DFT results

According to r2SCAN on HSE06 geometries, a magnesium-for-tin substitution (Mg$_{\mathrm{Sn}}$) in rutile SnO$_{2}$ (space group P4$_{2}$/mnm, No. 136) (spin-3/2 center with charge +1, near-Cs symmetry) (remark: a lower, rearranged state exists; the ground state is unsure) has a net spin on all the Mg atoms of -0.01 electrons, a net spin on all the O atoms of 3.07 electrons and a net spin on all the Sn atoms of -0.06 electrons. According to RPBE, the Σ3 (111)[1-10] symmetric tilt grain boundary in CsCl-type NiAl (0 K tensile test along the boundary normal without Poisson contraction, 32-site bicrystal, smallest width 4.0 Å, boundary separation 14 Å, cutoff energy 450 eV, strain referenced to the pristine bicrystal length, tensile positive) has a normal stress (at 18% strain) of 20.6 GPa. At the RPBE//r2SCAN+rVV10 level, the reaction F* + SiMe3(NMe2) → NMe2* + SiMe3F (SiMe3(NMe2) = (dimethylamino)trimethylsilane) on TiN(111), with a full layer of F in the places of the next N (0.93 nm² cell) (remark: not checked against measurements) shows a reaction energy (from the separated reactants to the separated products) of 1.29 eV. At the DFT (r2SCAN) level, an O atom (bonded to 1 In and 2 Zn; 3.40 Å from the defect) at an O vacancy (charge 0; the missing O was bonded to 2 In, 1 Ga and 1 Zn; nearest metals Ga at 1.3 Å, In at 2.0 Å, In at 2.4 Å, Zn at 2.5 Å and In at 3.5 Å) in non-crystalline In–Ga–Zn oxide with [In]:[Ga]:[Zn] = 4:1:1 (remark: such values missed their lab check; a learned potential made the glass) shows a quadrupole coupling C_Q of ¹⁷O of -1.00 MHz and a field-gradient asymmetry η of 0.67. At the PBE0-D3(BJ)//ωB97X-D3(BJ) level, the gas-phase dissociative ionization e⁻ + SiEt(NMe2) → Si(NMe2)⁺ + C2H5 + 2 e⁻ (remark: not checked against measurements) shows a thermochemical threshold energy at 0 K of 9.28 eV. According to DFT (PBEsol), the Cu impurity on the (110) surface of W (space group Im$\bar{3}$m, No. 229) (Cu incorporated in the step-edge row by replacing one W, Cu–Cu spacing 8.2 Å along the step, steps running along [1$\bar{1}$1] between 11.6 Å terraces on non-reconstructed vicinal (5 4 $\bar{1}$)) (remark: converged only to about 0.04 eV) has a change in the work function from the clean surface's of -0.05 eV. At the DFT (r2SCAN) level, Ta-doped ZnO (P63mc, 2.78% of Zn sites substituted, 1.2×10²¹ cm⁻³) (neutral dopant in a 3m configuration, repeated periodically, cell clamped at the dopant-free r2SCAN lattice, SO coupling ignored) (remark: not checked against measurements) shows a calculated band gap of the undoped host of 1.232 eV. At the ωB97M(2)//PBE0-D3(BJ) level, the gas-phase reaction Ir(thd)3 → Ir(thd)2 + thd (thd: 2,2,6,6-tetramethyl-3,5-heptanedionato) (remark: not checked against measurements) shows a bond dissociation enthalpy at 298 K of 357.1 kJ/mol. According to transition-state theory on r2SCAN+rVV10, the reaction benzotriazole → C6H4N3* + H* (by N-H scission) on bare (110) face of molybdenum (1.12 nm² slab cell, gas phase at 10 Pa) (remark: this method missed its lab check on sticking probabilities; with estimated vibrations) has a log10 of the net rate per site in s⁻¹, ignoring competing reactions (150 °C) of 2.5, a log10 of the net rate per site in s⁻¹, ignoring competing reactions (250 °C) of 4.1, a log10 of the net rate per site in s⁻¹, ignoring competing reactions (350 °C) of 4.3 and a log10 of the net rate per site in s⁻¹, ignoring competing reactions (450 °C) of 4.3. According to r2SCAN ΔSCF, a metal with a share of the trapped electrons at interstitial H (charge -1; with two electrons trapped on metals) in reduced-density amorphous InGaZnO$_{4}$ (ρ = 5.24 g cm⁻³) (remark: not checked against measurements; a learned potential made the glass; some sites may ionize in a larger cell; most sites include a lasting rearrangement of the glass; most sites are probably less stable than at charge +1) has a scatter (1σ) of the core-level Zn 2p binding-energy shift (over 4 sites where that is Zn) of 0.36 eV. According to ωB97M-V//r2SCAN+rVV10, (3-aminopropyl)triethoxysilane adsorbed on dried amorphous SiO2, with strained, exposed Si and 1.4 free OH per nm² (molecular adsorption, coverage 0.69 nm⁻²) (remark: the same calculation in r2SCAN+rVV10 missed its lab check; one small patch, and a learned potential made the glass; the surface is metastable, as it has a lower form) has an adsorption energy (negative if bound) of -2.70 eV. At the ωB97M-V/SMD//B3LYP-D4 level, Si–Si bond scission in SiH(SiH$_{3}$)$_{2}$-SiH$_{3}$ (Si cluster model) by aqueous F⁻ in the presence of NH$_{4}$⁺ (extra explicit H2O: 3, etchant: 1 mol/L, preassociated, mechanism: associative) (remark: this method missed its lab check) shows a Gibbs energy of the reactant complex relative to the separated reactants (25 °C) of 23.4 kJ/mol, a Gibbs energy of the first transition state relative to the separated reactants (Si-F forms, 25 °C) of 69.7 kJ/mol, a Gibbs energy of the first intermediate relative to the separated reactants (adduct, 25 °C) of 59.9 kJ/mol, a Gibbs energy of the second transition state relative to the separated reactants (Si-O forms and Si-Si breaks, 25 °C) of 118.7 kJ/mol, a Gibbs energy of the second intermediate relative to the separated reactants (with the bond broken and a new group on the center, 25 °C) of 112.6 kJ/mol and a Gibbs energy of the third transition state relative to the separated reactants (H transfer, 25 °C) of 113.4 kJ/mol. At the harmonic transition-state theory on rev-vdW-DF2 level, the elementary step cyclo[CH(SiI)CHCHCHCH]_ads → Cp_ads + SiI_ads at the silicon-terminated NbSi$_{2}$(10$\bar{1}$2) surface (remark: this method missed its lab check on barriers; the barrier may be too low, as DFT didn't follow the whole path) shows a log10 of the forward rate constant in s⁻¹ (200 °C) of 8.5, a log10 of the forward rate constant in s⁻¹ (300 °C) of 9.5 and a log10 of the forward rate constant in s⁻¹ (400 °C) of 10.2. According to B2GP-PLYP-D3(BJ)//ωB97X-D3(BJ), the gas-phase dissociative ionization e⁻ + C6HF5 → C6HF4⁺ (SMILES Fc1[c]cc(F)c(F)c1F) + F + 2 e⁻ (parent molecule: pentafluorobenzene) (remark: this method's mean absolute error is over its lab check's limit) has a thermochemical threshold energy at 0 K of 14.80 eV. According to DFT (r2SCAN), carbon trapped by the silicon vacancy in TiSi$_{2}$ (space group Fddd, No. 70) (C coordinated by 3 Si and 1 Ti, vacancy formation energy included, C referenced to diamond and removed Si to elemental Si) (remark: not checked against measurements) has a solution energy (without zero-point energy) of 2.94 eV. According to DFT (r2SCAN), an O atom (bonded to 3 In and 1 Zn; 3.23 Å from the defect) at an O vacancy holding two H (charge +2; as one H on metal and a hydroxyl; the missing O was bonded to 4 In; nearest metals In at 2.1 Å, In at 2.2 Å, In at 2.7 Å, In at 3.1 Å and In at 3.5 Å) in amorphous indium-zinc oxide (2:1 In:Zn) (remark: such values missed their lab check; a learned potential made the glass) has a quadrupole coupling C_Q of ¹⁷O of -0.96 MHz and a field-gradient asymmetry η of 0.48. At the PBEsol (partly with r2SCAN force constants) + T-matrix and Boltzmann transport level, a calcium-for-gallium substitution (Ca$_{\mathrm{Ga}}$) in α-GaN (charge state -1, free-carrier scattering neglected, directionally averaged) (remark: the same calculation in r2SCAN missed its lab check on dopants that give free carriers; the defect's scattering is probably a little low) shows a threshold defect concentration (lowering the lattice thermal conductivity at 300 K by 10%) of 1.1e+19 cm⁻³ and a threshold defect concentration (lowering the lattice thermal conductivity at 300 K by 50%) of 1.5e+20 cm⁻³. At the RPBE//r2SCAN+rVV10 level, the etch step HCl(g) → Cl (on 2 Ni) + H (on 1 Si) (HCl breaking its H-Cl bond) on uncovered (010) face of NiSi in the Pnma axis convention where b is the smallest lattice constant (1.13 nm² surface cell) (remark: not checked against measurements; the surface is metastable, as it has a lower form) shows an adsorption energy before reaction (negative if bound) of 0.09 eV and a reaction energy (from the separated reactants to the product) of -0.90 eV. At the DFT (r2SCAN) level, an oxygen vacancy in a TaN(001)/m-HfO$_{2}$(001)/TaN(001) electrode stack (site in the monoclinic-phase HfO$_{2}$ film with 3 Hf bonds, 4.4 Å from the electrode's outermost plane at interface 1, 7.5×10¹³ cm⁻²) (remark: one site in one model; not checked against measurements) shows a formation energy at the electrode's Fermi level (against O2 molecules) of 6.75 eV, a scavenging energy to move this site's O into the electrode (negative if favourable) (between the electrode's inner atoms) of 4.45 eV, a scavenging energy to move this site's O into the electrode (negative if favourable) (in a vacancy of N that the electrode already has) of 4.04 eV and an energy to move this site's O to the nearer interface (negative if favourable) of 0.39 eV. According to RPBE//rev-vdW-DF2, Si$_{2}$H$_{6}$* dissociation to SiH$_{3}$SiH$_{2}$* + H* over Si-precovered, Si-terminated CoSi$_{2}$(111) (16.1 adatoms/nm²) (surface cell area 1.12 nm²) has a reverse activation barrier from the separately adsorbed products of 1.54 eV and an energy of the transition state relative to the gas-phase reactant of 0.90 eV. At the ωB97M-V/SMD//B3LYP-D4 level, water-induced Ge–Si bond scission in aqueous Ge(OH)$_{3}$-SiH$_{3}$ (a molecular model of SiGe) (associative reaction in pure water with 3 more waters included explicitly) (remark: this method missed its lab check; ωB97M-V's barriers for Ge and SiGe are far above those from measured etch rates) shows a gas-phase electronic part of the Gibbs energy barrier at 25 °C of 140.4 kJ/mol, a continuum solvation part of the Gibbs energy barrier at 25 °C of -14.9 kJ/mol, a zero-point part of the Gibbs energy barrier at 25 °C of 2.0 kJ/mol, a thermal enthalpy part of the Gibbs energy barrier at 25 °C of -3.3 kJ/mol and an entropic (-TΔS) part of the Gibbs energy barrier at 25 °C of 47.7 kJ/mol. At the rev-vdW-DF2//r2SCAN+rVV10 level, diethyl sulfide adsorbed on amorphous Si$_{3}$N$_{4}$ with surface densities of 4.3 NH$_{2}$ and 4.3 NH per nm² (1.16 nm² supercell) (remark: not checked against measurements; one patch of a glass that a learned potential made; the slab has a lower form) shows a molecular adsorption energy (negative if bound) of -0.59 eV. According to B3LYP-D4/C-PCM, the fourth transition state in the aqueous cleavage of the Si-N bond of Si(NH2)3-N(CH3)SiH3 (a cluster model of SiCN) by HF (3 further explicit waters, etchant at 1 mol/L, associative path; at this point: Si-N breaks) has a Si-N distance (bond to the leaving group) of 2.518 Å and a magnitude of the imaginary frequency of 104 cm-1. At the DFT (PBEsol) level, Ru$_{\mathrm{i}}$ diffusion in sapphire (Al$_{2}$O$_{3}$) (path: the lowest for long-range travel within one plane, charge +1) (remark: a rival form or path lies close; not checked against measurements) shows a migration volume (positive if pressure raises the barrier) of 3.5 Å³. At the DFT (r2SCAN) level, an O atom (bonded to 1 Ga and 2 Zn; 3.99 Å from the defect) at interstitial H (charge +1; as a hydroxyl; nearest metals Ga at 2.3 Å, Ga at 2.5 Å, Zn at 2.6 Å, In at 2.7 Å and Zn at 3.2 Å) in amorphous In-Ga-Zn oxide (In:Ga:Zn = 2:2:1) (remark: not checked against measurements; a learned potential made the glass; without the cell's charged background, about 0.2 eV higher per unit of positive charge; with the core hole its sign may differ) shows an initial-state O 1s binding-energy shift (relative to its element's mean in the defect-free film) of 0.19 eV and an initial-state O 1s binding-energy shift (relative to the same atom without the defect) of 0.06 eV. According to ωB97M-V//ωB97X-D3(BJ), the gas-phase reaction HF + Si(OCH3)(OSiH3)3 → Si(OH)(OSiH3)3 + CH3F (second reactant: a molecular model of a methoxy group; surface modeled: silica) (remark: not checked against measurements) has a reaction enthalpy at 298 K of -1.2 kJ/mol, a Gibbs energy of reaction at 100 °C and 1 bar of -7.4 kJ/mol, a Gibbs energy of reaction at 200 °C and 1 bar of -9.5 kJ/mol, a Gibbs energy of reaction at 300 °C and 1 bar of -11.6 kJ/mol and a Gibbs energy of reaction at 400 °C and 1 bar of -13.7 kJ/mol. At the harmonic transition-state theory on rev-vdW-DF2 level, the reaction Co(tmeda)Cl2* + Al(C2H5)2* → Co(tmeda)Cl* + Al(C2H5)2Cl* on Al/Co-terminated CoAl(110) (tmeda: tetramethylethylenediamine) (remark: this method missed its lab check on barriers; only an estimate, as no saddle converged) shows a log10 of the forward rate constant in s⁻¹ (200 °C, per site at unit coverages) of 7.8, a log10 of the forward rate constant in s⁻¹ (300 °C, per site at unit coverages) of 8.5, a log10 of the forward rate constant in s⁻¹ (400 °C, per site at unit coverages) of 9.0 and a log10 of the backward rate constant in s⁻¹ (300 °C, per site at unit coverages) of 2.7. According to r2SCAN-D4//ωB97X-D3(BJ), the gas-phase dissociative ionization e⁻ + RhH → Rh + H⁺ + 2 e⁻ (remark: not checked against measurements; a ground state's spin is unsure; an atom's spin-orbit lowering may be too small) has a thermochemical threshold energy at 0 K of 16.55 eV. According to PBE0-D3(BJ)//ωB97X-D3(BJ), the gas-phase dissociative ionization e⁻ + Mo(CO)5(CNMe) → Mo(CO)5 + CNMe⁺ + 2 e⁻ (CNMe: methyl isocyanide) (remark: not checked against measurements) has a thermochemical threshold energy at 0 K of 13.11 eV. At the DD-r2SCAN + one-dimensional multiphonon theory with HSE06 coupling level, a substitutional iridium atom (Ir$_{\mathrm{Ge}}$) in Ge-I (total magnetic moment 0 μB for q = +1 and 1 μB for q = 0) (remark: from an extrapolated curve; other routes probably dominate; such values missed their lab check badly, and real capture can be far faster) shows a direct multiphonon capture cross-section at 300 K (hole capture at charge 0) of 4.1e-16 cm². According to PBE0-D3(BJ)/SMD//B3LYP-D4 with no outer waters, the aqueous conversion of [CoCl(OH)(H2O)3] (trigonal bipyramidal, quartet) to [CoCl(OH)(H2O)2] (tetrahedral, quartet) (balancing H2O in the liquid state) (remark: not checked against measurements) has a standard Gibbs energy change at 25 °C of -6.2 kJ/mol. At the LAK on r2SCAN geometries level, an O atom (bonded to 2 Ga and 1 Zn; 2.38 Å from the defect) at an O vacancy holding two H (charge +2; as one H on metal and a hydroxyl; the missing O was bonded to 1 In and 2 Ga; nearest metals Ga at 2.0 Å, In at 2.0 Å, Ga at 2.5 Å, Zn at 3.5 Å and Ga at 3.5 Å) in amorphous In-Ga-Zn oxide (In:Ga:Zn = 2:3:1) (remark: such values missed their lab check; a learned potential made the glass) shows a quadrupole coupling C_Q of ¹⁷O of 5.02 MHz.